First-principles data

Q: What does DFT-r2SCAN give for an In vacancy near the Al$_2$O$_3$/cation-terminated In$_{0.5}$Ga$_{0.5}$As(001) interface (9.3 Å into the In0.5Ga0.5As from interface 2, the lower cation-terminated (001) face of In0.5Ga0.5As against Al2O3, at a site bonded to 4 As) (remark: one site in one model; one charge is only metastable; the defect moves or rebonds away from this site; the same calculation in HSE06 missed its lab check)?
A: The ε(+3/+2) − E$_{VBM}$, In$_{0.5}$Ga$_{0.5}$As is -0.04 eV, the ε(+3/+1) − E$_{VBM}$, In$_{0.5}$Ga$_{0.5}$As is -0.22 eV and the ε(+2/+1) − E$_{VBM}$, In$_{0.5}$Ga$_{0.5}$As is -0.39 eV.

Task: estimate the HISS result for interstitial H near the pseudomorphic In$_{0.5}$Ga$_{0.5}$As/InP(001) interface (1.1 Å into the InP from interface 1, bonded to 1 P at charge +1, bonded to 2 In at charge -1) (remark: one site in one model; one charge is only metastable; its depth differs with its charge; the same calculation in HSE06 missed its lab check).
Answer: ε(+1/0) − E$_{VBM}$, In$_{0.5}$Ga$_{0.5}$As 1.33 eV and ε(+1/-1) − E$_{VBM}$, In$_{0.5}$Ga$_{0.5}$As 1.01 eV

Q: What does DFT-r2SCAN give for an As vacancy near the heterointerface of In$_{0.5}$Al$_{0.5}$As grown pseudomorphically on In$_{0.5}$Ga$_{0.5}$As(001) (3.7 Å into the In0.5Ga0.5As from interface 1, at a site bonded to 2 Ga + 2 In) (remark: one site in one model; one charge is only metastable; not converged with the cell's size; the same calculation in HSE06 missed its lab check)?
A: The ε(+1/-1) − E$_{VBM}$, In$_{0.5}$Ga$_{0.5}$As is 0.50 eV, the ε(0/-1) − E$_{VBM}$, In$_{0.5}$Ga$_{0.5}$As is 0.48 eV and the ε(-1/-2) − E$_{VBM}$, In$_{0.5}$Ga$_{0.5}$As is 0.88 eV.